orthorhombic BaMg2Te3 [#31] by r2SCAN -> density 4.22 g/cm3, energy relative to competing phases 25 meV/atom, cohesive energy per atom 3.43 eV atom⁻¹
orthorhombic CoNiGe [#62], (013) facet by r2SCAN -> surface energy per unit area 1.45 J m⁻²
monoclinic Y3FeNi [#12] by r2SCAN -> shear modulus of elasticity 21 GPa, elastic modulus (E) 55 GPa
trigonal Mg2Ta2O5 [#147] by r2SCAN -> net magnetic moment μ 0.00 μ_B/atom
monoclinic Ru2VO7 [#14] by r2SCAN+rVV10 -> density 5.89 g/cm3, energy relative to competing phases 10 meV/atom, cohesive energy per atom 5.44 eV atom⁻¹, density of states at the Fermi level 0.15 per eV per atom
Nb2AsP [Pmn21] by HSE06 -> HSE06 bulk modulus 154 GPa, elastic shear modulus μ at the HSE06 level 79 GPa, HSE06 Young's modulus 202 GPa
triclinic ErNi2ScO5 [#2] by HSE06 (remark: 4f moments left out) -> maximum local moment m_max 1.69 μB, magnetization 0.00 T, energetic preference for ferromagnetism over the lowest-lying alternative ordering -45 meV per magnetic atom
Cu12VAs3S16 [R3c] by r2SCAN -> shear modulus of elasticity 35 GPa, elastic modulus (E) 91 GPa